Simulation summary

NH$_2$/NH-terminated a-Si$_3$N$_4$ (4.3 NH$_2$ nm⁻², 4.3 NH nm⁻²), etch step (*N)SiF3 + HF(g) → *NH + SiF4(g) (HF breaking the last Si-N back bond; once the site has reacted with 2 HF), reaction site: Si, initial bonds to F: 1.57, 1.58 and 1.59 Å, to N: 1.68 Å, bond broken: 1.68 Å, cell area: 1.16 nm² / r2SCAN+rVV10 (remark: its edge-sharing tetrahedra may be unusually reactive; one patch of a glass that a learned potential made; one site of one small amorphous model; the reference surface relaxed to a lower form; the surface is metastable, as it has a lower form) / zero-point correction ΔE$_{ZPE}$ to the energy of reaction from isolated reactants to isolated products: 0.09 eV
AlN(0001) with ¾ ML of F (1 ML = one per top Al), etch step *AlF2 + *N + HF(g) + HF(g) → *AlF2-F + *N-H + HF(g), where F is shared with Al (HF splitting its H-F bond over AlF2 and N, with a second HF as the proton's relay), in-plane cell area of 1.00 nm² / r2SCAN+rVV10 (remark: other bonds change too; the polar slab has an unscreened field) / zero-point correction ΔE$_{ZPE}$ to the energy of reaction from isolated reactants to isolated products: 0.14 eV
amorphous MgAl$_2$O$_4$ network, reaction Mg-O + HF → Mg-F + H-O of one molecule with one Mg-O bond, attack at Mg in 5-fold O coordination, breaking a typical 2.2 Å bond to O, which has 2 Al and 2 Mg nearest neighbors and bond angles of 90°, 95° and 106° with that bond / r2SCAN+rVV10 (remark: a learned potential made the glass; other bonds change too; the molecule falls apart with no barrier) / ΔZPE of reaction (vs. free molecule + bare glass): 0.11 eV
diamond(111), with one H on each top C atom, etch step F2(g) → 2 F (near the surface, with no covalent bond to it), with none of the surface's bonds parted, where those two aren't free atoms, but lie 2.0 Å apart as the molecule's anion (the first reaction of F2 near the C-C back bond of (*C)3CH), 0.88 nm² cell / r2SCAN+rVV10 (remark: a state is metallic, and so sensitive to the k-mesh; the gas has taken charge in one state, which semilocal DFT tends to put too low) / change in zero-point energy from the separated reactants to the product: -0.01 eV